First-principles data

Formula; Theory; Result
Fm-3m BaO(100) on Fm-3m KCl(100); r2SCAN+rVV10 with HSE06 band edges; "VBO (BaO relative to KCl) 3.02 eV; CBO (BaO relative to KCl) -0.343 eV"
SnO2(100) on Ca3PN(110); r2SCAN+rVV10 with HSE06 band edges; "VBO (SnO2 relative to Ca3PN) -3.12 eV; CBO (SnO2 relative to Ca3PN) -1.89 eV"